DFT results

monoclinic Cr₂NbTa₂Ti₃W₈ (Pm); HSE; theoretical energy band gap: 0.00 eV
rhombohedral CoI₃ (R3̄), 2D sheet, 1 layer thick; GW (G0W0@r2SCAN); theoretical energy band gap: 2.79 eV
(100) tetragonal AlGaIn₂Te₄ surface (I4̄2m), 4.1 Å thick layer; HSE; theoretical energy band gap: 1.05 eV
Cl₃Li₂Tl, (010) slab, film thickness ~8 Å, plane indexed on the ordered lattice, Rb replacing the outermost Tl atoms; HSE; theoretical energy band gap: 5.22 eV